Computed values

HSE06 run on β-Ga₂O₃, defect pair of the oxygen vacancy and a hydrogen interstitial defect, O site with 3 Ga ligands, mean bond length 1.91 Å, net spin moment 0 μB when the charge is +3 and 1 μB when it is +2, metastable geometry at charge +3 (remark: it has rearranged away from the named sites; one charge is never the lowest (negative U); the pair isn't bound at some charges; the host also self-traps holes; such energies were too low in their lab check) finished: vertical emission energy if radiative (hole capture at charge +2) = 0.46 eV
HISS run on rutile (TiO₂), silver on the titanium site, M_tot = 1 μ_B at q = 0, M_tot = 0 μ_B at q = -1, metastable state at q = 0 (remark: the spin is unsure; depends on the cell's size; the host also self-traps holes; such values missed their lab check) finished: vertical emission energy if radiative (hole capture at charge -1) = 0.17 eV, vertical photoionization energy (hole release from charge 0) = 2.02 eV
r2SCAN run on monoclinic HfZrO₄ in Pc, platinum on the hafnium site, M_tot = 0 μ_B at q = -2, M_tot = 1 μ_B at q = -3, metastable state at q = -2 (remark: it has rearranged away from the named sites; one charge is never the lowest (negative U); the host also self-traps holes; such energies were too low in their lab check) finished: vertical emission energy if radiative (hole capture at charge -3) = 1.62 eV
DD-r2SCAN run on diamond cubic Si, defect pair of a hydrogen interstitial defect and an oxygen interstitial defect, spin state with total moment 0 μB for defect charge +1 and 1 μB for defect charge 0 (remark: one charge is never the lowest (negative U); such values missed their lab check) finished: vertical emission energy if radiative (electron capture at charge +1) = 0.20 eV, vertical photoionization energy (electron release from charge 0) = 0.35 eV, vertical emission energy if radiative (hole capture at charge 0) = 0.80 eV, vertical photoionization energy (hole release from charge +1) = 0.95 eV
DD-r2SCAN run on monoclinic InGaZnO₄ in P2/m, defect pair of tungsten on the indium site and a hydrogen interstitial defect, cation-ordered model, 6-fold O-coordinated In site, mean neighbour distance 2.19 Å, spin moment 1 μB at charge +3 and 2 μB at charge +2 (remark: the pair isn't bound at some charges; such values missed their lab check) finished: vertical emission energy if radiative (electron capture at charge +3) = 0.28 eV, vertical photoionization energy (electron release from charge +2) = 2.22 eV, vertical emission energy if radiative (hole capture at charge +2) = 1.86 eV, vertical photoionization energy (hole release from charge +3) = 3.80 eV
HSE06 run on alpha-quartz SiO₂, tin on the silicon site, spin state with total moment 0 μB for defect charge 0 and 1 μB for defect charge -1 (remark: the same atoms are lower as another defect; such energies were too low in their lab check) finished: vertical emission energy if radiative (electron capture at charge 0) = 0.07 eV, vertical photoionization energy (electron release from charge -1) = 3.66 eV, vertical emission energy if radiative (hole capture at charge -1) = 4.16 eV, vertical photoionization energy (hole release from charge 0) = 7.75 eV
HISS run on monoclinic HfO2 in P21/c, Pb on Hf's site, net spin 0 μB at charge 0 and 1 μB at charge -1 (remark: one charge is never the lowest (negative U); such values missed their lab check) finished: vertical emission energy if radiative (electron capture at charge 0) = 1.22 eV, vertical photoionization energy (electron release from charge -1) = 3.84 eV
r2SCAN run on hexagonal GaN, defect pair of boron on the gallium site and the gallium vacancy, spin state with total moment 2 μB for defect charge -1 and 1 μB for defect charge -2 (remark: such energies were too low in their lab check) finished: vertical emission energy if radiative (electron capture at charge -1) = 0.61 eV, vertical photoionization energy (electron release from charge -2) = 1.34 eV, vertical emission energy if radiative (hole capture at charge -2) = 1.02 eV, vertical photoionization energy (hole release from charge -1) = 1.76 eV
DD-r2SCAN run on monoclinic ZrO2 in P21/c, Re on Zr's site, net spin 1 μB at charge -2 and 0 μB at charge -3 (remark: one charge is never the lowest (negative U); the spin is unsure; the host also self-traps holes; such values missed their lab check) finished: vertical emission energy if radiative (hole capture at charge -3) = 4.24 eV
HSE06 run on β-Si₃N₄ in P6₃/m, carbon interstitial defect, spin state with total moment 0 μB for defect charge +4 and 1 μB for defect charge +3 (remark: an unsure charge correction; such energies were too low in their lab check) finished: vertical emission energy if radiative (electron capture at charge +4) = 4.45 eV, vertical photoionization energy (hole release from charge +4) = 1.31 eV
HSE06 run on 4H-SiC, defect pair of titanium on the silicon site and the carbon vacancy, C_h–Si_k site pair, total magnetization 1 μ_B (q = +1) and 0 μ_B (q = 0) (remark: the spin is unsure; such energies were too low in their lab check) finished: vertical emission energy if radiative (electron capture at charge +1) = 1.34 eV, vertical photoionization energy (electron release from charge 0) = 2.25 eV, vertical emission energy if radiative (hole capture at charge 0) = 0.89 eV, vertical photoionization energy (hole release from charge +1) = 1.80 eV
HISS run on sapphire (Al₂O₃), aluminum vacancy, M_tot = 2 μ_B at q = -1, M_tot = 1 μ_B at q = -2, metastable state at q = -1 (remark: such values missed their lab check) finished: vertical emission energy if radiative (electron capture at charge -1) = 5.57 eV, vertical photoionization energy (electron release from charge -2) = 8.86 eV, vertical emission energy if radiative (hole capture at charge -2) = 0.59 eV, vertical photoionization energy (hole release from charge -1) = 3.88 eV
HISS run on bixbyite In₂O₃, nickel on the indium site, In site, CN = 6 (O), d_avg = 2.18 Å, M = 1 μB (q = 0), 2 μB (q = -1) (remark: the host also self-traps holes; such values missed their lab check) finished: vertical emission energy if radiative (hole capture at charge -1) = 0.47 eV, vertical photoionization energy (hole release from charge 0) = 2.92 eV
HISS run on hexagonal La₂O₃, manganese on the lanthanum site, spin state with total moment 2 μB for defect charge +2 and 3 μB for defect charge +1 (remark: one charge is never the lowest (negative U); the host also self-traps holes; such values missed their lab check) finished: vertical emission energy if radiative (hole capture at charge +1) = 0.12 eV, vertical photoionization energy (hole release from charge +2) = 3.32 eV
HISS run on diamond-cubic Ge, substitutional selenium, spin state with total moment 1 μB for defect charge +1 and 0 μB for defect charge 0 (remark: such values missed their lab check) finished: vertical emission energy if radiative (electron capture at charge +1) = 0.23 eV, vertical photoionization energy (electron release from charge 0) = 0.26 eV, vertical emission energy if radiative (hole capture at charge 0) = 0.81 eV, vertical photoionization energy (hole release from charge +1) = 0.84 eV